DFT results

According to DFT-r2SCAN, Al2GaInSb3As (Cm) has a polycrystalline shear wave velocity of 2.029 km/s and a θ_D^el of 236.4 K.
At the WC level, SnGaIr2Sr2 (P4mm) shows an electronic DOS in a window of about ±0.2 eV centered on the Fermi energy of 0.549 states/eV per atom.
According to DFT-PBEsol, TaRh (P4/mmm) has a lowest Γ-point phonon frequency excluding acoustic modes (imaginary reported as negative) of 139.9 cm^-1, an e-ph resistivity at 300 K (I ∥ ab) of 13.07 micro-ohm cm, an e-ph resistivity at 300 K (I ∥ c) of 11.54 micro-ohm cm, a λ_e-ph of 0.640 and an electron mean free path (EMFP) at 300 K of 6.193 nm.
At the DFT-HSE06 level, Ga2Y3ScN6 (P3m1) shows a lowest Γ-point phonon frequency excluding acoustic modes (imaginary reported as negative) of 57.36 cm^-1.
At the PET-OMAD-S (machine-learned potential) level, ZnHgBeSe3 (Imm2) shows a Hill-averaged shear modulus G_H of 25.87 GPa, a modulus of elasticity (Hill average) of 68.14 GPa, a Poisson's ratio (Hill) of 0.317, a polycrystalline P-wave velocity of 3.897 km/s, a polycrystalline shear wave velocity of 2.017 km/s and a θ_D^el of 238.9 K.
At the MACE-MPA-0 (machine-learned potential) level, CrIr3 (R-3m) shows a Γ-point frequency of the computational cell's topmost phonon branch of 215.3 cm^-1.
According to DFT (LDA), Li2ZnSi (F-43m) has a formation enthalpy of -0.32 eV atom⁻¹.
According to DD-r2SCANH, AlYO3 (Pnma) has a calculated E_g (direct) of 8.663 eV.
According to r2SCAN+D3(BJ)-ATM, LiScBaSSe2 (Cmcm) (biaxial ε_∥ = +2%, (100) plane) has an E_strain of 6.304 meV atom⁻¹ and an avg. in-plane stress (+ = tension) of 2.122 GPa.
According to DFT-HSE06, Al3NAs2 (P3m1) has an atomic volume of 18.3 Å^3/atom.
According to DFT (LDA), CdAsS2Br (C2/m) has a formation enthalpy of -0.59 eV atom⁻¹.
At the r2SCAN+SOC level, Ga2Ru3Ta (P4/mmm) (remark: doubtful) shows an electronic DOS in a window of about ±0.2 eV centered on the Fermi energy of 0.317 states/eV per atom.
According to r2SCAN+D3(BJ)+SOC, CsNaLiTaS4 (I-4) (at 4 GPa) has a calculated VBM–CBM gap of 2.87 eV.
According to B3LYP, AlBP2 (P-4m2) (biaxial ε_∥ = -0.5%, (001) plane) has a calculated E_g (direct) of 2.260 eV.
At the DFT-PBEsol level, Cs4HFBr2 (P2/m) shows a calculated VBM–CBM gap of 3.15 eV.
At the vdW-DF3-opt1 level, AlSiO3 (P-31m) shows an atomic volume of 10.9 Å^3/atom.